DFT results

With r²SCAN+rVV10 shifted to the HSE06 gap, we obtain for AgTcO4F (space group P-1, #2) a long-wavelength limit of the optical refractive index n_∞ of 2.47, a high-frequency dielectric constant of 6.16, a n(589 nm) of 3.62, a birefringence Δn at long wavelengths of 0.568, a Δn at 589 nm of 1.877 and an absorption threshold for vertical transitions at α = 1 μm⁻¹ of 1.90 eV.
Calculations on Pt2MnGa (space group I4/mmm, #139) with r²SCAN yield a Pt-site V_zz of 8.40 ×10²¹ V/m² and a quadrupole asymmetry parameter for platinum of 0.00.
Calculations on an aluminum-on-hafnium substitution in Ba3Hf2O7 (space group I4/mmm, #139) (growth conditions giving the lowest defect formation energy) with r²SCAN with HSE06 band edges (remark: further charges may be stable) yield a defect formation enthalpy with the Fermi energy at midgap of 0.03 eV.
With r²SCAN, we obtain for CuMnGaSe3 (space group Cm, #8) an rms atomic displacement of copper per Cartesian direction at 298 K of 0.139 Å, an rms atomic displacement of manganese per Cartesian direction at 298 K of 0.123 Å, an rms atomic displacement of gallium per Cartesian direction at 298 K of 0.108 Å and an rms atomic displacement of selenium per Cartesian direction at 298 K of 0.107 Å.
With r²SCAN with HSE06 band edges, we obtain for the Ca/Ga2AsSb (001) interface (remark: this method failed a lab check: a barrier's change between two contacts on one III–V crystal; this method failed a lab check: a barrier's change between two nitrides or other such compounds on Si or Ge) an electron injection barrier of -0.10 eV and a hole injection barrier of 0.51 eV.
With r²SCAN, we obtain for the 193Ir Mössbauer effect in Ta7Ir6B8 (space group P6/m, #175) a quadrupole splitting ΔE_Q of Ir of -0.97 mm/s, an Ir-site V_zz of -5.86 ×10²¹ V/m² and a quadrupole asymmetry parameter for iridium of 0.70.
With r²SCAN+U, we obtain for CrV2O6 (space group P-1, #2) a net magnetization of 0.41 T.
With r²SCAN+rVV10, we obtain for Cs2HgIBr3 (space group P21/m, #11) a Hg-site V_zz of -7.89 ×10²¹ V/m², a quadrupole asymmetry parameter for mercury of 0.38, a Hg quadrupolar coupling magnitude of 73.9 MHz and a highest-frequency Hg NQR line of 37.8 MHz.